Simulation summary

Compound, Case, Method, Remark, "Shortest distance across the site, Si-Si (charge state 0) [Å]"
a regular Si-Si bond near the interface of SiO2 on Si0.5Ge0.5(001) strained to Si, "1.6 Å into the Si0.5Ge0.5 from interface 1, at a site bonded to 1 Ge + 1 O + 2 Si", HSE06, one site in one model, 2.33